Task: estimate the r2SCAN+rVV10 result for the reaction Ru(EtCp)2 → C14H17Ru* + H* (by C-H scission; Ru(EtCp)2 = bis(ethylcyclopentadienyl)ruthenium) at a full inhibitor layer of (3-aminopropyl)triethoxysilane (bound by APTES → SiC9H22NO3* + ½ H2; 1.3 per nm²), less one molecule per cell, on clean (0001) facet of Ru (1.57 nm² cell) (remark: not checked against measurements).
Answer: reaction energy before product desorption, relative to the separated reactants -2.28 eV

Task: estimate the rev-vdW-DF2//r2SCAN+rVV10 result for HfCl4 adsorbed on a full inhibitor layer of FC6H4NH2 (bound by FC6H4NH2 + OH* → C6H5NF* + H2O; 3.3 per nm²) on amorphous HfO<sub>2</sub> surface with an OH density of 6.7 nm⁻² (1.19 nm² cell) (remark: not checked against measurements; it binds more strongly between the inhibitors; one patch of a glass that a learned potential made).
Answer: adsorption energy of the intact molecule, negative when bound -0.58 eV

Task: estimate the transition-state theory on optB88-vdW//r2SCAN+rVV10 result for RuO4 adsorbed on a full inhibitor layer of acetic acid (bound by AcOH → C2H3O2* + ½ H2; 5.6 per nm²), less one molecule per cell, on bare TiN(100) (1.78 nm² cell) (remark: not checked against measurements; its electronic state is in doubt; with estimated vibrations).
Answer: k<sub>B</sub> T² d ln k<sub>des</sub>/dT for molecular desorption at 250 °C 4.67 eV, log10[k<sub>des</sub>,mol (s⁻¹)] at 150 °C -37.9, log10[k<sub>des</sub>,mol (s⁻¹)] at 250 °C -27.2 and log10[k<sub>des</sub>,mol (s⁻¹)] at 350 °C -20.0

Task: estimate the rev-vdW-DF2//r2SCAN+rVV10 result for tricarbonyl(trimethylenemethane)ruthenium adsorbed on a full inhibitor layer of butyltrihydroxysilane (bound by Si(nBu)(OH)3 → SiC4H11O3* + ½ H2; 5.4 per nm²) on clean (111) facet of Cu (1.48 nm² cell) (remark: not checked against measurements; the reference layer relaxed to a lower form).
Answer: adsorption energy of the intact molecule, negative when bound -0.22 eV

Q: What does rev-vdW-DF2//r2SCAN+rVV10 give for Mo(CO)6 adsorbed on a full inhibitor layer of (dimethylamino)dimethyl(octyl)silane (bound by SiMe2(nOct)(NMe2) → SiC11H26N* + CH3*; 1.3 per nm²), less one molecule per cell, on bare W(110) (1.48 nm² cell) (remark: not checked against measurements)?
A: The adsorption energy of the intact molecule, negative when bound is -0.48 eV.

Q: What does transition-state theory on rev-vdW-DF2//r2SCAN+rVV10 give for the reaction O-H* + Ru(EtCp)2 → O-Ru(EtCp)* + EtCpH (Ru(EtCp)2 = bis(ethylcyclopentadienyl)ruthenium) at a full inhibitor layer of bis(dimethylamino)dimethylsilane (bound by SiMe2(NMe2)2 + H* → SiC4H12N* + C2H7N; 2.1 per nm²), less one molecule per cell, on amorphous SiO<sub>2</sub> surface with an OH density of 4.1 nm⁻² (1.45 nm² cell, gas at 10 Pa) (remark: not checked against measurements; one patch of a glass that a learned potential made; the reference layer relaxed to a lower form; the slab has a lower form; with estimated vibrations)?
A: The 250 °C desorption rate constant of the gaseous product, as log10(k/s⁻¹) is 7.8 and the log10 of the reaction probability per impingement at T = 250 °C is -21.1.